SiGe in Imm2, +2% biaxial strain in the (001) plane by Tersoff (force field) => energy relative to the unstrained cell 9.475 meV/atom, mean in-plane stress, positive in tension 3.480 GPa
Mn2ZnCoGe2 in P-6m2 by PET-OMat-S (machine-learned potential) => bulk modulus 98 GPa